{"formula": "Ca3Zn2Ga", "sg": "P-3m1", "case": "(10-10) surface, 13.3 Å film", "xc": "BEEF-vdW", "theoretical band gap [eV]": 0.00}
{"formula": "InGeTe", "sg": "R-3m, no. 166", "case": "free-standing 2D crystal, 2 ML", "xc": "rVV10", "work function [eV]": 5.02}
{"formula": "zinc titanium niobium oxide ZnTiNb2O8", "sg": "P2, no. 3", "case": "neutral Nb-site vacancy (VNb) (4-fold site), 24-atom simulation cell", "xc": "HSE", "theoretical gap between filled and empty levels [eV]": 0.481, "net spin moment of the cell [μB]": 5, "largest spin moment on one atom [μB]": 1.068}
{"formula": "Cd4HgS2Se3", "sg": "R3m, no. 160", "xc": "BLYP", "remark": "doubtful: the gap is so narrow that the bands may be inverted", "mean electron mass [m_e]": 0.04}